Calculated properties

SiO2 on Si(001), Si dangling bond (backed by three Si, a centre of the Pb family) near the interface, 0.9 Å into the Si from interface 1, total charge 0, reaction: Si-H + H′2 → Si-H′ + HH′; r2SCAN + harmonic transition-state theory (remark: one path at one site in one model; only H's modes are counted; no tunnelling; the same calculation in HSE06 missed its lab check); kinetic isotope effect on the forward rate, hydrogen over deuterium (at 125 °C): 2.3; kinetic isotope effect on the forward rate, hydrogen over deuterium (at 400 °C): 2.2; kinetic isotope effect on the reverse rate, hydrogen over deuterium (at 125 °C): 2.5; kinetic isotope effect on the reverse rate, hydrogen over deuterium (at 400 °C): 2.2
an O vacancy near the interface of nitrided SiO2 on the polar faces of 4H-SiC, 2.3 Å into the amorphous SiO2 from interface 1, the Si face, (0001), of 4H-SiC against nitrided SiO2, total charge +1, reaction: Si-H-Si → Si-Si + H on a nearby anion; r2SCAN + harmonic transition-state theory (remark: one path at one site in one model; a higher saddle may be missing; only H's modes are counted; no tunnelling; not checked against measurements); kinetic isotope effect on the forward rate, hydrogen over deuterium (at 125 °C): 1.8; kinetic isotope effect on the forward rate, hydrogen over deuterium (at 400 °C): 1.6
vacant oxygen site near the boundary between the Al2O3 overlayer and gallium-terminated GaSb(001), 0.2 Å into the amorphous Al2O3 from interface 1, the upper cation-terminated (001) face of GaSb against Al2O3, total charge +1, reaction: H in the O vacancy → the vacancy + H on a nearby anion; r2SCAN + harmonic transition-state theory (remark: one path at one site in one model; only H's modes are counted; no tunnelling; not checked against measurements); kinetic isotope effect on the forward rate, hydrogen over deuterium (at 125 °C): 1.5; kinetic isotope effect on the forward rate, hydrogen over deuterium (at 400 °C): 1.5
missing nitrogen atom near the interface of Al0.25Ga0.75N coherently grown on GaN(0001), 0.9 Å into the GaN from interface 2, the N face, (000-1), of GaN against Al0.25Ga0.75N, total charge +2, reaction: H in the N vacancy → the vacancy + H on a nearby anion; r2SCAN + harmonic transition-state theory (remark: one path at one site in one model; only H's modes are counted; no tunnelling; not checked against measurements); kinetic isotope effect on the forward rate, hydrogen over deuterium (at 125 °C): 1.1; kinetic isotope effect on the forward rate, hydrogen over deuterium (at 400 °C): 1.3; kinetic isotope effect on the reverse rate, hydrogen over deuterium (at 125 °C): 3.9; kinetic isotope effect on the reverse rate, hydrogen over deuterium (at 400 °C): 2.3
a Ge dangling bond (backed by three Ge) near the interface of GeO2 on Ge(001), 0.9 Å into the Ge from interface 1, total charge 0, reaction: Ge-H → bare Ge + H in a nearby bond; r2SCAN + harmonic transition-state theory (remark: one path at one site in one model; only H's modes are counted; no tunnelling; not checked against measurements); kinetic isotope effect on the forward rate, hydrogen over deuterium (at 125 °C): 1.8; kinetic isotope effect on the forward rate, hydrogen over deuterium (at 400 °C): 1.6; kinetic isotope effect on the reverse rate, hydrogen over deuterium (at 125 °C): 1.5; kinetic isotope effect on the reverse rate, hydrogen over deuterium (at 400 °C): 1.4
an O vacancy near the interface of SiO2 on the polar faces of GaN, 2.8 Å into the amorphous SiO2 from interface 2, the N face, (000-1), of GaN against SiO2, total charge 0, reaction: Si-Si + H2 → Si-H + H-Si; r2SCAN + harmonic transition-state theory (remark: one path at one site in one model; only H's modes are counted; no tunnelling; not checked against measurements); kinetic isotope effect on the forward rate, hydrogen over deuterium (at 125 °C): 1.5; kinetic isotope effect on the forward rate, hydrogen over deuterium (at 400 °C): 1.7; kinetic isotope effect on the reverse rate, hydrogen over deuterium (at 125 °C): 2.7; kinetic isotope effect on the reverse rate, hydrogen over deuterium (at 400 °C): 1.9
a regular Al-O bond near the interface of amorphous Al2O3 on SnO(001), 0.4 Å into the amorphous Al2O3 from interface 1, total charge 0, reaction: Al-O + H2 → Al-H + H-O; r2SCAN+rVV10 + harmonic transition-state theory (remark: one path at one site in one model; an end point may not be fully relaxed; may include a change elsewhere in the stack; only H's modes are counted, with one too many at the saddle; no tunnelling; not checked against measurements); kinetic isotope effect on the forward rate, hydrogen over deuterium (at 125 °C): 1.4; kinetic isotope effect on the forward rate, hydrogen over deuterium (at 400 °C): 1.2